Fe4CoNiB4 (C2/m, #12) by DFT-LDA (remark: doubtful: it includes the strain energy of another functional's geometry) -> ΔE_mix vs. Cmmm Fe2NiB2 and Cmmm Fe2CoB2 5.891 meV per atom